tetragonal ZrO2 (#137), -0.75% (110) biaxial strain
functional: rigid-ion Morse (force field)
remark: doubtful
energy difference ΔE with respect to the unstrained lattice: 2.951 meV/atom
direction-averaged in-plane stress σip (positive for tension): -5.797 GPa

orthorhombic Sn2SiGeO8 (#47), -0.5% strain applied along the [100] axis
functional: rigid-ion Morse (force field)
energy difference ΔE with respect to the unstrained lattice: 0.302 meV/atom
stress along the uniaxial loading direction (positive for tension): -1.855 GPa

GeSi3 (P-4m2), -1.5% biaxial strain in the (100) plane
functional: MACE-MPA-0 (machine-learned potential)
energy difference ΔE with respect to the unstrained lattice: 5.209 meV/atom
direction-averaged in-plane stress σip (positive for tension): -2.675 GPa

rhombohedral Tl8C4Te2SeS (#160), (11-20)-plane biaxial strain: +2%, cell clamped out of plane
functional: GGA-PBEsol
remark: doubtful
energy difference ΔE with respect to the unstrained lattice: 6.194 meV/atom

Co2PtAl (Pmmm), +1.6% biaxial strain in the (100) plane
functional: MACE-MPA-0 (machine-learned potential)
energy difference ΔE with respect to the unstrained lattice: 8.220 meV/atom
direction-averaged in-plane stress σip (positive for tension): 6.301 GPa

rhombohedral Cs2Pb2Br3Cl3 (#166), +1% (0001) biaxial strain
functional: rev-vdW-DF2
energy difference ΔE with respect to the unstrained lattice: 0.556 meV/atom
direction-averaged in-plane stress σip (positive for tension): 0.223 GPa

TiNiGeSi (Pm), +1.6% biaxial strain in the (001) plane
functional: MACE-MPA-0 (machine-learned potential)
energy difference ΔE with respect to the unstrained lattice: 3.382 meV/atom
direction-averaged in-plane stress σip (positive for tension): 2.321 GPa

rhombohedral GaAl7P8 (#160), (11-20)-plane biaxial strain: +2%, cell clamped out of plane
functional: PET-MAD-S 1.6+D3(BJ) (machine-learned potential)
energy difference ΔE with respect to the unstrained lattice: 9.937 meV/atom
direction-averaged in-plane stress σip (positive for tension): 3.742 GPa

Hg3Zn3S5Se (P3m1), -1% biaxial strain in the (0001) plane
functional: MACE-MPA-0+D3(BJ) (machine-learned potential)
energy difference ΔE with respect to the unstrained lattice: 1.386 meV/atom
direction-averaged in-plane stress σip (positive for tension): -0.979 GPa

tetragonal Mg2SnSiN4 (#82), +4.5% (001) biaxial strain
functional: PET-OMat-S+D3(BJ) (machine-learned potential)
energy difference ΔE with respect to the unstrained lattice: 17.62 meV/atom
direction-averaged in-plane stress σip (positive for tension): 5.149 GPa

monoclinic PtNi3Si4 (#6), (010)-plane biaxial strain: +2.4%, cell clamped out of plane
functional: MACE-MPA-0 (machine-learned potential)
energy difference ΔE with respect to the unstrained lattice: 15.82 meV/atom
direction-averaged in-plane stress σip (positive for tension): 7.635 GPa

trigonal Hf6CN5 (#164), -1% strain applied along the [1-100] axis
functional: PET-OMat-S (machine-learned potential)
energy difference ΔE with respect to the unstrained lattice: 1.236 meV/atom
stress along the uniaxial loading direction (positive for tension): -3.392 GPa

monoclinic Sc5AlN6 (#12), -0.5% (001) biaxial strain
functional: GGA-PBEsol
energy difference ΔE with respect to the unstrained lattice: 0.859 meV/atom
direction-averaged in-plane stress σip (positive for tension): -2.371 GPa

orthorhombic Ru3Ni (#36), -2% strain applied along the [001] axis
functional: PET-OMat-S (machine-learned potential)
energy difference ΔE with respect to the unstrained lattice: 6.067 meV/atom
stress along the uniaxial loading direction (positive for tension): -7.486 GPa

rhombohedral Zr4WC5 (#166), +3% uniaxial deformation along [0001], cell otherwise fixed
functional: MACE-MPA-0 (machine-learned potential)
energy difference ΔE with respect to the unstrained lattice: 17.95 meV/atom
stress along the uniaxial loading direction (positive for tension): 14.48 GPa

rhombohedral Cd3Ga2O6 (#160), +1.5% strain applied along the [11-20] axis
functional: GGA-PBEsol
energy difference ΔE with respect to the unstrained lattice: 0.127 meV/atom
stress along the uniaxial loading direction (positive for tension): 0.421 GPa

PbCl2 (Fm-3m), +3% uniaxial strain along [110], other dimensions held
functional: GGA-PBE
energy difference ΔE with respect to the unstrained lattice: 3.608 meV/atom
stress along the uniaxial loading direction (positive for tension): 1.431 GPa

Sc2AlN3 (P-3m1), +1.2% uniaxial strain along [0001]
functional: SevenNet-0 (machine-learned potential)
energy difference ΔE with respect to the unstrained lattice: 1.633 meV/atom
stress along the uniaxial loading direction (positive for tension): 4.205 GPa

orthorhombic ZnTiO3 (#33), +3% (001) biaxial strain
functional: r²SCAN
energy difference ΔE with respect to the unstrained lattice: 15.34 meV/atom
direction-averaged in-plane stress σip (positive for tension): 7.709 GPa

tetragonal Ca4ZnO5 (#139), +0.8% strain applied along the [001] axis
functional: rigid-ion Morse (force field)
energy difference ΔE with respect to the unstrained lattice: 0.617 meV/atom
stress along the uniaxial loading direction (positive for tension): 1.906 GPa

MoSe2, sheet, +0.5% biaxial strain in its plane
functional: Stillinger-Weber (force field)
energy difference ΔE with respect to the unstrained lattice: 0.669 meV/atom
average in-plane stress (tensile positive): 0.666 N/m

monoclinic SiGeO4 (#4), -1.5% (001) biaxial strain
functional: GGA-PBE
energy difference ΔE with respect to the unstrained lattice: 1.095 meV/atom
direction-averaged in-plane stress σip (positive for tension): -0.640 GPa

rhombohedral TiMo2Ni9 (#160), -0.5% strain applied along the [0001] axis
functional: EAM (force field)
energy difference ΔE with respect to the unstrained lattice: 0.238 meV/atom
stress along the uniaxial loading direction (positive for tension): -1.266 GPa

rhombohedral BaSrTi2O6 (#160), -1.6% (0001) biaxial strain
functional: GGA-PBE
energy difference ΔE with respect to the unstrained lattice: 6.986 meV/atom
direction-averaged in-plane stress σip (positive for tension): -5.293 GPa